Computed values

Bi$_{3}$SbS$_{3}$Te$_{3}$ in Pm, #6, two-dimensional (2D) nanosheet, 2-layer
functional: HSE06@PBE
theoretical E$_{g}$^dir: 0.825 eV